Simulation summary

LaAl₃Si₂ (P6/mmm) / r²SCAN / theoretical band-gap energy 0.00 eV
VPt₃Zn₂ (P4/mmm) / r²SCAN / net magnetic moment μ 0.00 μ_B/atom